HSE12s predicts that the (100) surface of YB2C (Pbam) (10.0 Å film) has a D(E) averaged from about 0.2 eV below to about 0.2 eV above EF of 0.173 states/eV per atom.
HSEsol predicts that the (101) face of Y5AuCu4 (P4/mmm) (10.2 Å film) has a D(E) averaged from about 0.2 eV below to about 0.2 eV above EF of 0.467 states/eV per atom.
DFT-r2SCAN gives the (100) face of YIrSi3 (I4mm) (4.2 Å film) a D(E) averaged from about 0.2 eV below to about 0.2 eV above EF of 0.566 states/eV per atom.
DFT-r2SCAN gives Ba6IrPt (R-3) a D(E) averaged from about 0.2 eV below to about 0.2 eV above EF of 0.935 states/eV per atom.
DFT-PBEsol predicts that Nb6CN2 (P-31m) has a D(E) averaged from about 0.2 eV below to about 0.2 eV above EF of 0.362 states/eV per atom, an arithmetic mean of the Voigt and Reuss shear moduli of 127.7 GPa, a Young's modulus (Voigt–Reuss–Hill average) of 331.0 GPa, a single-crystal elastic constant C11 of 435.9 GPa, a single-crystal elastic constant C12 of 181.4 GPa and a single-crystal elastic constant C13 of 189.7 GPa.
r2SCAN+D3(BJ)-ATM predicts that Sc4AsS3 (I4/mmm) has a D(E) averaged from about 0.2 eV below to about 0.2 eV above EF of 0.464 states/eV per atom.
optB86b-vdW predicts that a (001)-oriented film of VCuAl (about 8 Å thick, with Mn for the outermost Cu) has a D(E) averaged from about 0.2 eV below to about 0.2 eV above EF of 0.888 states/eV per atom, a spin polarisation in the vicinity of the Fermi level of -14.93 % and a maximum local spin moment of 3.631 μ_B.
DFT-PBEsol gives the (10-11) face of CoPt2Cu2 (R-3m) (6.9 Å film) a D(E) averaged from about 0.2 eV below to about 0.2 eV above EF of 0.882 states/eV per atom, a spin polarisation in the vicinity of the Fermi level of -44.02 % and a maximum local spin moment of 1.996 μ_B.
DFT-PBEsol gives the (010) face of Mn6Co5Ge (Cmmm) (12.1 Å film) a D(E) averaged from about 0.2 eV below to about 0.2 eV above EF of 0.882 states/eV per atom, a spin polarisation in the vicinity of the Fermi level of 26.98 % and a maximum local spin moment of 3.247 μ_B.
DFT-r2SCAN gives CoPtNi2 (I4/mmm) a D(E) averaged from about 0.2 eV below to about 0.2 eV above EF of 1.046 states/eV per atom, a ⟨vF⟩ of 3.164 10⁵ m/s, a spin polarisation in the vicinity of the Fermi level of -72.33 % and a maximum local spin moment of 1.992 μ_B.
DFT-r2SCAN predicts that a (0001)-oriented film of Mg4IrCu2 (about 14 Å thick (on the ordered crystal's own axes), with Cd for the outermost Mg) has a D(E) averaged from about 0.2 eV below to about 0.2 eV above EF of 0.526 states/eV per atom.
SCAN+rVV10 predicts that CaLa2O2 (I4/mmm) has a D(E) averaged from about 0.2 eV below to about 0.2 eV above EF of 0.819 states/eV per atom.
SG4 gives Sc3Ir2Zn (P4/mmm) (remark: doubtful) a D(E) averaged from about 0.2 eV below to about 0.2 eV above EF of 0.331 states/eV per atom.
DFT-HSE06 gives the (11-20) face of TaMo5 (P-3m1) (6.7 Å film) (remark: doubtful) a D(E) averaged from about 0.2 eV below to about 0.2 eV above EF of 0.711 states/eV per atom.
DFT-HSE06 gives the (101) face of MgTi2Ir2 (P4/mbm) (10.9 Å film) a D(E) averaged from about 0.2 eV below to about 0.2 eV above EF of 0.506 states/eV per atom.
DFT-r2SCAN gives the (110) face of MgYCu2 (Fm-3m) (9.3 Å film) a D(E) averaged from about 0.2 eV below to about 0.2 eV above EF of 0.723 states/eV per atom.
OFR2 gives Sc3HfC2Sb2 (P3m1) a D(E) averaged from about 0.2 eV below to about 0.2 eV above EF of 0.479 states/eV per atom.
BEEF-vdW predicts that the (110) face of TiTa2NbC4 (P4mm) (11.0 Å film) has a D(E) averaged from about 0.2 eV below to about 0.2 eV above EF of 0.382 states/eV per atom.
mBEEF gives the (110) face of SrZrPd2 (P4/mmm) (9.6 Å film) a D(E) averaged from about 0.2 eV below to about 0.2 eV above EF of 0.702 states/eV per atom.
vdW-DF-C09 gives the (110) face of CaZr4Zn5 (P4/mmm) (9.5 Å film) a D(E) averaged from about 0.2 eV below to about 0.2 eV above EF of 0.896 states/eV per atom.
r2SCAN+SOC predicts that the (10-10) surface of La6In2Al (P-62m) (14.6 Å film) has a D(E) averaged from about 0.2 eV below to about 0.2 eV above EF of 1.349 states/eV per atom.
DFT-HSE06 predicts that the (110) face of Ti4NbRu5 (P4/mmm) (6.5 Å film) has a D(E) averaged from about 0.2 eV below to about 0.2 eV above EF of 0.507 states/eV per atom.
v2-sregTM predicts that Li2PtAl (F-43m) has a D(E) averaged from about 0.2 eV below to about 0.2 eV above EF of 0.342 states/eV per atom and a ⟨vF⟩ of 8.632 10⁵ m/s.
HSE12s+SOC predicts that the (100) face of Zr2PdH2 (I4/mmm) (6.3 Å film) has a D(E) averaged from about 0.2 eV below to about 0.2 eV above EF of 0.544 states/eV per atom.
HISS predicts that BaMg2Au (R3m) has a D(E) averaged from about 0.2 eV below to about 0.2 eV above EF of 0.518 states/eV per atom and a ⟨vF⟩ of 6.139 10⁵ m/s.
DFT-r2SCAN gives the (010) face of Ti2TaRu3 (Cmmm) (19.5 Å film) a D(E) averaged from about 0.2 eV below to about 0.2 eV above EF of 0.519 states/eV per atom.
DFT-r2SCAN gives the (11-20) face of Nb4InC2Se (P-6m2) (6.5 Å film) a D(E) averaged from about 0.2 eV below to about 0.2 eV above EF of 0.615 states/eV per atom.
DFT (LDA) gives the (100) surface of Ag4Zn5 (I4/mmm) (12.4 Å film) a D(E) averaged from about 0.2 eV below to about 0.2 eV above EF of 0.282 states/eV per atom.
BEEF-vdW gives a (10-11)-oriented film of Al (about 11 Å thick) a D(E) averaged from about 0.2 eV below to about 0.2 eV above EF of 0.485 states/eV per atom.
r2SCAN+SOC predicts that the (110) face of Heusler TiPd2Al (19.7 Å film) has a D(E) averaged from about 0.2 eV below to about 0.2 eV above EF of 0.695 states/eV per atom.
DFT-HSE06 gives the (11-20) face of CoAu2AgIn (P3m1) (8.7 Å film) a D(E) averaged from about 0.2 eV below to about 0.2 eV above EF of 0.281 states/eV per atom, a spin polarisation in the vicinity of the Fermi level of 4.65 % and a maximum local spin moment of 2.028 μ_B.
DFT-r2SCAN predicts that a (110)-oriented film of HfAu2Zn (about 9 Å thick) has a D(E) averaged from about 0.2 eV below to about 0.2 eV above EF of 0.528 states/eV per atom.